Sn(NMe2)4 adsorbed on aminated monoclinic HfO2(001), with 3.8 bridging NH2 and 3.8 bridging OH per nm², coverage 0.95 per nm², reacted: SnC8H25N4 (with H from the surface, on Hf and N)
functional: r²SCAN+rVV10
remark: not checked against measurements; the surface is metastable, as it has a lower form; other products may be lower
E_ads for reactive adsorption from the gas phase (negative if exothermic): -1.55 eV

adsorbed Si2H6 on Si(111):Cl with every surface Si site bearing one Cl, coverage 0.87 per nm², reacted: split into SiH3 (on Si) and SiH3Cl (with Cl from the surface, unbound), 1 Si-Si bond opened
functional: rev-vdW-DF2//r²SCAN+rVV10
remark: not checked against measurements; other products may be lower
E_ads for reactive adsorption from the gas phase (negative if exothermic): -0.48 eV

WF6 adsorbed on GaN(10-10), with one OH on each top Ga and one H on each top N, coverage 1.01 per nm², reacted: WOF6 (with O from the surface, on Ga)
functional: RPBE-D3//r²SCAN+rVV10
remark: not checked against measurements; other products may be lower
E_ads for reactive adsorption from the gas phase (negative if exothermic): -0.77 eV